Simulation summary

Hf3Ge3N8 (space group #146); LDA (remark: doubtful: it includes the strain energy of another functional's geometry); enthalpy of formation: -0.91 eV per atom
CuNiY (space group #74); MACE-MPA-0 (machine-learned potential); enthalpy of formation: -0.28 eV per atom
ordered TiSi0.5Ge1.5 (space group #156); GGA-PBEsol; enthalpy of formation: 0.38 eV per atom
ordered CGe0.6Si0.4 (space group #8); GGA-PBE; enthalpy of formation: 0.30 eV per atom
Ba2Ge2O5S (space group #25); MACE-MPA-0 (machine-learned potential); enthalpy of formation: -1.90 eV per atom
TaAlBa2O6 (space group #123); GGA-PBE; enthalpy of formation: -2.94 eV per atom
Zr2PbSrO6 (space group #123); SCAN; enthalpy of formation: -3.17 eV per atom
ZnSiO3 (space group #12); vdW-DF (remark: doubtful: it includes the strain energy of another functional's geometry); enthalpy of formation: -2.20 eV per atom [measured: ZnSiO3 (phase not stated): formation enthalpy = -1260 kJ/mol (298 K)]
HfGeO4 (space group P-4m2); GGA-PBE; enthalpy of formation: -2.29 eV per atom
InAgLi2 (space group #216); GGA-PBEsol; enthalpy of formation: -0.31 eV per atom
Zr2Ta3N5 (space group #166); GGA-PBEsol (remark: doubtful: it includes the strain energy of another functional's geometry); enthalpy of formation: -1.69 eV per atom
CaMgGe (space group F-43m); SevenNet-l3i5 (machine-learned potential); enthalpy of formation: -0.50 eV per atom
TiMg4SiO8 (space group #156); r²SCAN; enthalpy of formation: -3.07 eV per atom
In5P2AsN2 (space group Cm); PET-OMAD-S (machine-learned potential); enthalpy of formation: -0.02 eV per atom
AlV6P (space group #200); SevenNet-l3i5 (machine-learned potential); enthalpy of formation: -0.39 eV per atom
PbCdSTe (space group #160); PET-OMAD-S (machine-learned potential); enthalpy of formation: -0.40 eV per atom
Hg2AsI (space group R3m); GGA-PBE; enthalpy of formation: -0.14 eV per atom
WHfEuLiO6 (space group #216); GGA-PBEsol; enthalpy of formation: -2.70 eV per atom
ordered Ge0.5Si0.5O2 (space group #4); SCAN (remark: doubtful: it includes the strain energy of another functional's geometry); enthalpy of formation: -2.41 eV per atom
ordered InTe0.5S0.5 (space group #166); r²SCAN (remark: doubtful: it includes the strain energy of another functional's geometry); enthalpy of formation: -0.42 eV per atom
SnHfSr2O6 (space group #83); GGA-PBE; enthalpy of formation: -2.76 eV per atom
Nb2SrCa3O9 (space group #164); GGA-PBEsol; enthalpy of formation: -2.90 eV per atom
WTa7CN5 (space group #38); r²SCAN (remark: doubtful: it includes the strain energy of another functional's geometry); enthalpy of formation: -0.86 eV per atom
In2GaAs3 (space group P3m1); PBE+D4; enthalpy of formation: -0.18 eV per atom